First-principles data

At the scalar-relativistic ωB97M-V level, the isolated neutral He–Co diatomic system (lowest state found, E(AB) − E(A) − E(B)) (remark: not checked against measurements) shows an interaction energy at a separation of 0.6 Å of 67.81 eV, an interaction energy at a separation of 0.7 Å of 40.13 eV, an interaction energy at a separation of 0.8 Å of 23.96 eV, an interaction energy at a separation of 0.9 Å of 14.32 eV, an interaction energy at a separation of 1 Å of 8.620 eV and an interaction energy at a separation of 1.1 Å of 5.314 eV.
According to binary-encounter-Bethe (BEB) theory on Hartree-Fock orbitals with an ωB97M-V threshold, gaseous LaCl2(SMe) (name: dichloro(methanethiolato)lanthanum) (remark: not checked against measurements; Hartree-Fock's electronic state may differ from DFT's) has a total electron ionization cross section at 10 eV of 0.175 Å², a total electron ionization cross section at 12 eV of 0.919 Å², a total electron ionization cross section at 15 eV of 3.59 Å², a total electron ionization cross section at 20 eV of 7.88 Å², a total electron ionization cross section at 30 eV of 13.1 Å² and a total electron ionization cross section at 50 eV of 17.2 Å².
At the r²SCAN+rVV10 level, the reaction P=O + HF → P(F)-OH of one molecule with one P=O bond in BPSG (Si<sub>28</sub>B<sub>6</sub>P<sub>4</sub>O<sub>75</sub> model, Si:B:P = 14:3:2) (at one 1.46 Å bond picked for a low transition state and for a low product, with the attacked P bonded to 4 O, and the double bond's O to 1 P) (remark: this method missed its lab check on reaction energies; the glass is a bond-switching model) shows a ΔG<sub>r</sub> (T = 25 °C, p<sub>i</sub> = 1 bar for every gas) of -0.06 eV, a ΔG<sub>r</sub> (T = 400 °C, p<sub>i</sub> = 1 bar for every gas) of 0.55 eV and a ΔG<sub>r</sub> (T = 900 °C, p<sub>i</sub> = 1 bar for every gas) of 1.35 eV.
According to HSE, Cl-doped amorphous In-Zn-O (one Cl_O, In:Zn = 2:1) (on a fourfold-coordinated O site with In neighbors at 2.13, 2.17, 2.18 and 2.24 Å in the defect-free host) (remark: a learned potential made the glass; not checked against measurements; one site in one model) has an O vacancy filling energy relative to ½Cl<sub>2</sub> (q = +2 empty, q = +1 filled, E<sub>F</sub> at the CBM, negative if exothermic) of -0.30 eV.